Computed values

[r²SCAN+U] monoclinic Na2Ti3Cl8 [C2/m]: electron effective mass = 4.30 m_0
[r²SCAN+rVV10] triclinic CuC3NH4I [P-1]: mdh* = 4.1 m_0, effective valence band density of states (300 K) = 2.1e+20 per cm³, ΔE(VB1–VB2) = 0.17 eV